Computed values

| compound | space group | case | theory | remark | hole effective mass (harmonic mean over directions) [m₀] |
|---|---|---|---|---|---|
| NO2 | P-1 | pressurized to 1.5 GPa | HSE06+D3 | doubtful | 1.482 |